{"compound": "β-Ga2O3", "space_group": "C2/m", "system": "N on O's site next to a vacancy of Ga, in its lowest form at each charge", "method": "DD-r²SCAN", "remark": "not checked against measurements", "P_min (q = +4, E_F at VBM), lowest principal value of the elastic dipole tensor P_ij (P > 0 for expansion) [eV]": -0.5, "middle eigenvalue of the elastic dipole tensor, charge state +4, E_F at the valence band maximum (positive for lattice expansion) [eV]": 5.3, "elastic dipole tensor, max. principal value (q = +4, E_F at VBM, > 0 for expansion) [eV]": 9.6}
{"compound": "InGaZnO4", "space_group": "P2/m", "system": "Co on Ga's site, with its cations ordered, in its lowest form at each charge", "method": "HSE06 hybrid DFT", "remark": "the supercell may bias an open shell's anisotropy; not checked against measurements", "lowest principal elastic dipole moment at charge 0 (positive sign: defect expands the lattice) [eV]": -0.5, "median of the three elastic dipole tensor eigenvalues for the defect with charge 0 (positive when the crystal tends to expand) [eV]": 0.2, "elastic dipole tensor, max. principal value (q = 0, > 0 for expansion) [eV]": 0.9}